Calculated properties

Within transition-state theory on rev-vdW-DF2//r2SCAN+rVV10, the reaction H2(g) + Br* → H* + HBr(g) (exchange with a surface group; the two bonds swap partners) at a surface Si atom on Br-covered Si(001)-2×1 (2.36 nm² cell) (remark: not checked against measurements) is found to have a log10 of the gas-surface reaction rate in s⁻¹ per free site at a reactant gas pressure of 1 Torr and 400 °C of -10.5, a log10 of the gas-surface reaction rate in s⁻¹ per free site at a reactant gas pressure of 1 Torr and 600 °C of -7.2, a log10 of the gas-surface reaction rate in s⁻¹ per free site at a reactant gas pressure of 1 Torr and 800 °C of -5.1 and a log10 of the gas-surface reaction rate in s⁻¹ per free site at a reactant gas pressure of 1 Torr and 1000 °C of -3.6.